Computed values

Crystal & Space group & Case & Functional & Remark & Result \\
\hline
alpha-aluminum(III) oxide & R$\bar{3}$c, No. 167 & P$_{\mathrm{Al}}$, neutral, 1e20 defects/cm³, averaged over directions & HSE06 (partly with r²SCAN force constants) + T-matrix and Boltzmann transport & the same calculation in r2SCAN missed its lab check & lattice thermal conductivity at 300 K (with only the defect's mass change) 37.2 W/(m K); lattice thermal conductivity at 300 K (with only the defect's force-constant change) 30.3 W/(m K) \\
β-trisilicon tetranitride & - & Nb$_{\mathrm{Si}}$, charge +1, no free-carrier scattering, 1e20 defects/cm³, averaged over directions & HSE06 (partly with r²SCAN force constants) + T-matrix and Boltzmann transport & the same calculation in r2SCAN missed its lab check on dopants that give free carriers; the defect's scattering is probably a little low; may not be converged in the phonon mesh; this method makes the pure crystal's conductivity far too high & lattice thermal conductivity at 300 K (free paths limited by boundaries to 20 nm) 17.7 W/(m K); lattice thermal conductivity at 300 K (free paths limited by boundaries to 100 nm) 31.8 W/(m K); lattice thermal conductivity at 300 K (free paths limited by boundaries to 1000 nm) 49.3 W/(m K) \\
4H-carborundum & P6$_3$mc, No. 186 & Ni$_{\mathrm{i}}$, 4H polytype, neutral, 1e20 defects/cm³, averaged over directions & PBEsol (partly with r²SCAN force constants) + T-matrix and Boltzmann transport & the same calculation in r2SCAN missed its lab check; from a small supercell, whose images affect the defect strongly & lattice thermal conductivity at 300 K (with only the defect's force-constant change, as if it had no mass) 314 W/(m K) \\
monoclinic gallium sesquioxide & - & Hf$_{\mathrm{Ga}}$, octahedral Ga site, charge +1, no free-carrier scattering, 1e20 defects/cm³, axes b < c < a & r²SCAN + T-matrix and Boltzmann transport & this method missed its lab check on dopants that give free carriers; the defect's scattering is probably a little low & lattice thermal conductivity at 300 K (along a) 11.4 W/(m K); lattice thermal conductivity at 300 K (along b) 18.3 W/(m K); lattice thermal conductivity at 300 K (perpendicular to a and b) 14.4 W/(m K) \\